Within DFT-r2SCAN, HfCuAl [Cmcm, no. 63] is found to have a total magnetic moment per atom of 0.00 μB per atom.

Cs10Cu9Cl20 [P-1] was studied in DFT-r2SCAN, where its formation energy from the elements equals -1.48 eV per atom.

MnWCl5 [C2221] was studied in r2SCAN+U+rVV10, where its highest magnetic moment on any atom equals 4.37 μB, its magnetization equals 0.00 T and its energetic preference for ferromagnetism over the lowest-lying alternative ordering equals -179 meV per magnetic atom.

BaMn2SnSb [P4/nmm] was studied in DFT-r2SCAN, where its total magnetic moment per atom equals 0.00 μB per atom.